Simulation summary

Calculations on Cs₂PoCl₆ (space group No. 225) with r²SCAN+rVV10 yield an atomic volume of 32 Å3/atom.